| compound | symmetry | case | functional | remark | result |
|---|---|---|---|---|---|
| LaCmBr₃Cl₃ | P6̄ | - | r2SCAN+SOC | - | maximum local spin moment 6.560 μ_B; largest orbital moment magnitude on any atom 0.189 μ_B |
| Ag1 F6 Na1 V1 | F4̄3m | - | LDA+U | - | maximum local spin moment 1.062 μ_B |
| F6 Mo1 Pb1 | R3̄ | - | GAM | - | maximum local spin moment 1.765 μ_B |
| Ba1 Co2 H6 | P6/mmm | - | HSE12 | - | maximum local spin moment 1.530 μ_B |
| TiPt3Se6Te2 | P3m1 | - | HSE12 | doubtful: the k-mesh, or the interpolation on it, may be too coarse | maximum local spin moment 0.093 μ_B |
| Bi1 Mn1 O4 | I4₁/amd | udud magnetic order | LDA+U | - | maximum local spin moment 1.572 μ_B; energy difference ΔE with respect to the FM-initialised solution 34.94 meV per Mn atom |
| B1 Mo1 O4 | I4̄ | using the CrBO₄ cell parameters | PBEsol | - | maximum local spin moment 0.767 μ_B |
| half-Heusler ErNiSb | - | - | HSEsol | - | maximum local spin moment 3.012 μ_B |
| Mo1 Se4 Te2 V2 | P3m1 | - | r2SCAN+rVV10 | - | maximum local spin moment 1.178 μ_B |
| Cr3 Cu2 Sb1 Se8 | R3̄m | 120° magnetic order | PBEsol | - | maximum local spin moment 2.676 μ_B; energy relative to the ferromagnetically initialized state 54.62 meV per Cr atom |
| Mg2MoInO6 | R3 | +1% biaxial strain in the (0001) plane | SCAN | - | maximum local spin moment 0.858 μ_B |
| Ni7 Ti1 | P6̄m2 | using the VNi₇ cell parameters | PBEsol+SOC | - | maximum local spin moment 0.259 μ_B; largest orbital moment magnitude on any atom 0.025 μ_B |
| Fe1 Rh2 S4 | P1̄ | under uniaxial strain of +2% in the [001] direction | HISS | doubtful: the result may owe much to the strain of another method's geometry | maximum local spin moment 1.767 μ_B |
| Co2 Ga2 Se5 | P3̄m1 | at a pressure of 4.5 GPa | HSE06+SOC | - | maximum local spin moment 1.343 μ_B; largest orbital moment magnitude on any atom 0.130 μ_B |
| Cd1 Co1 F5 | Immm | ferromagnetic (110) planes stacked antiferromagnetically | HSE06 | - | maximum local spin moment 3.297 μ_B; relative energy (reference: run with ferromagnetic initial moments) -73.49 meV per Co atom |
| Fe2S3N | Pm | - | HSE06 | - | maximum local spin moment 1.209 μ_B |